DFT results

[DFT (r2SCAN)] monoclinic Zn9Hf2Sc in C2/m, #12, (1 0 0)-oriented surface, slab thickness = 8.4 Å: N(E) within ~0.2 eV of EF = 0.571 states/eV per atom
[hybrid DFT (HSE06)] Ir2Y5, (001) slab, t ≈ 7 Å, outermost Ir atoms replaced with Cu: N(E) within ~0.2 eV of EF = 0.920 states/eV per atom
[DFT-PBEsol] W2Al in P-3m1, (11-20) surface, 11.1 Å film: N(E) within ~0.2 eV of EF = 0.602 states/eV per atom
[DFT (r2SCAN)] tetragonal SnPtRuSc in I-4m2, #119: N(E) within ~0.2 eV of EF = 0.251 states/eV per atom, avg. Fermi velocity vF = 7.777 10⁵ m/s
[optB88-vdW] tetragonal PdMnP in P4/nmm, #129: N(E) within ~0.2 eV of EF = 0.412 states/eV per atom, spin polarization near the Fermi level = -49.58 %, highest spin magnetic moment among all atomic sites = 1.928 Bohr magnetons
[DFT (r2SCAN)] tetragonal ZnPt5Ta4 in P4/mmm, #123: N(E) within ~0.2 eV of EF = 0.434 states/eV per atom
[DFT-PBEsol] rhombohedral NiPt2Co in R-3m, #166: N(E) within ~0.2 eV of EF = 1.117 states/eV per atom, avg. Fermi velocity vF = 3.624 10⁵ m/s, spin polarization near the Fermi level = -61.12 %, highest spin magnetic moment among all atomic sites = 1.919 Bohr magnetons
[r2SCAN+SOC] tetragonal CuRhTi in I4mm, #107: N(E) within ~0.2 eV of EF = 0.395 states/eV per atom, avg. Fermi velocity vF = 3.154 10⁵ m/s
[DFT (r2SCAN)] monoclinic In4PdSr in P21/m, #11, (1 0 0)-oriented surface, slab thickness = 13.2 Å: N(E) within ~0.2 eV of EF = 0.403 states/eV per atom
[r2SCAN+SOC] Mg3Ga in Pm-3m, (111) surface, 5.0 Å film (remark: doubtful): N(E) within ~0.2 eV of EF = 0.378 states/eV per atom
[hybrid DFT (HSE06)] La2RuPd in Fm-3m, (110) surface, 12.6 Å film: N(E) within ~0.2 eV of EF = 0.540 states/eV per atom
[hybrid DFT (HSE06)] rhombohedral Mo2Ta5 in R-3m, #166, (0001)-oriented surface, slab thickness = 6.5 Å: N(E) within ~0.2 eV of EF = 1.111 states/eV per atom
[hybrid DFT (HSE06)] PdTeI in P42/mmc, (001) surface, 8.4 Å film: N(E) within ~0.2 eV of EF = 0.371 states/eV per atom
[hybrid DFT (HSE06)] tetragonal GaNiRuV in I-4m2, #119, (1 0 0)-oriented surface, slab thickness = 3.8 Å: N(E) within ~0.2 eV of EF = 0.390 states/eV per atom
[DFT (LDA)] rhombohedral HfSc2Mg in R-3m, #166, (10-10)-oriented surface, slab thickness = 9.2 Å: N(E) within ~0.2 eV of EF = 1.414 states/eV per atom
[HISS] tetragonal Ga2CoIr in P4/mmm, #123, (1 1 0)-oriented surface, slab thickness = 8.3 Å: N(E) within ~0.2 eV of EF = 0.201 states/eV per atom, spin polarization near the Fermi level = 17.08 %, highest spin magnetic moment among all atomic sites = 1.861 Bohr magnetons
[DFT (LDA)] monoclinic InCoTi2 in C2/m, #12, (1 0 0)-oriented surface, slab thickness = 6.2 Å: N(E) within ~0.2 eV of EF = 0.875 states/eV per atom
[r2SCAN+SOC] BaAg4Sb2 in P42/mnm, (100) surface, 8.5 Å film: N(E) within ~0.2 eV of EF = 0.228 states/eV per atom
[DFT (r2SCAN)] monoclinic In4Sr3Ge2 in C2/m, #12, (1 1 0)-oriented surface, slab thickness = 17.2 Å: N(E) within ~0.2 eV of EF = 0.168 states/eV per atom
[DFT (LDA)] GaInCa3, (001) slab, ~8 Å thick ({110} of the parent tetragonal lattice), outermost Ca replaced by Ba: N(E) within ~0.2 eV of EF = 0.812 states/eV per atom
[DFT (LDA)] tetragonal InPtMg2Sr in I4mm, #107, (1 0 0)-oriented surface, slab thickness = 6.6 Å: N(E) within ~0.2 eV of EF = 0.567 states/eV per atom
[DFT (r2SCAN)] ThCr2Si2-type Co2SrSi2: N(E) within ~0.2 eV of EF = 0.339 states/eV per atom
[DFT-PBEsol] orthorhombic Bi2Pd5Sr in Immm, #71, (0 0 1)-oriented surface, slab thickness = 11.5 Å: N(E) within ~0.2 eV of EF = 0.667 states/eV per atom
[SOGGA] tetragonal ZnPt3V2 in P4/mmm, #123, (1 1 0)-oriented surface, slab thickness = 7.7 Å: N(E) within ~0.2 eV of EF = 1.021 states/eV per atom